TaVGe2Si2 in C2/m; DFT-r2SCAN; volume: 14.5 Å³/atom
GaAl2Sb3 in I-4m2; DFT-PBEsol; wavenumber of the lowest-lying optical phonon at the Brillouin zone centre (negative if imaginary): 55.05 1/cm; mean phonon thermal conductivity κ_ph at a temperature of 300 K: 31.17 W/(m·K); in-plane (⊥ c) lattice thermal conductivity at room temperature: 32.37 W/(m·K); Tr(κ_L)/3 at room temperature with zero isotopic mass variance: 31.77 W/(m·K)
Zr2As in P4/nmm; MACE-MPA-0 (machine-learned potential); formation energy per atom: -0.88 eV/atom
VWIr2 in Cmmm; DFT-r2SCAN; lattice constant a: 5.491 Å; unit-cell parameter b: 7.594 Å; c-axis lattice parameter: 2.748 Å; mass density: 17.94 g cm⁻³; average nearest-neighbor distance: 2.716 Å